Computed values

Compound  Space group  Method  Remark  E_f [eV per atom]
Ca2MgO3  P-3m1  r2SCAN  -  -3.1
Sc3Mn2IrGe3  Amm2  BLYP  doubtful: it includes the strain energy of another functional's geometry  -0.6
Ti2Ru5Al3  P2/m  PBEsol  -  -0.7
ordered TaSe1.75S0.25  Cm  MS-PBEl  doubtful: it includes the strain energy of another functional's geometry  -0.7
Sr3GeN3  R-3  r2SCAN  -  -0.8
CoAl6Ge2  P-62m  r2SCAN+rVV10  doubtful: it includes the strain energy of another functional's geometry  -0.1
Tl5AgO2S  P4/mmm  r2SCAN  -  -0.3
Mn2Ga2Si  P-3m1  PBEsol  -  -0.2
Ru2SnPb3  Fmm2  r2SCAN+rVV10  -  0.1
La3GeS2  P-3m1  PET-OMat-S (machine-learned potential)  -  -1.7
TlHgCl3  Pnma  HSE06  doubtful: it includes the strain energy of another functional's geometry  -0.9
NiCo3Ru  Cmcm  r2SCAN  doubtful: it includes the strain energy of another functional's geometry  0.1